* hydroxylated monoclinic ZrO2(-111) surface (4.5 bridging OH/nm²), surface O atom (bonded to 2 Zr, and to Zr of the adsorbate; 0.3 Å below the adsorbate-free surface's top heavy atom; one of 2 alike) beside the adsorbed product of the step O-H* + (O)2Zr(C5H5)(NMe2)* → (O)3Zr(C5H5)* + HNMe2 (earlier: ZrCp(NMe2)3 binds at O-H and loses NMe2 as HNMe2, then the grafted group loses NMe2 as HNMe2 to another O-H), at a coverage of 0.75/nm²: r2SCAN+rVV10 (remark: the product may have lower forms) distance from O to its nearest bonded Zr neighbour 2.19 angstrom, d_max(O–Zr) 2.22 angstrom, substrate–adsorbate bond distance d(O–Zr) 1.98 angstrom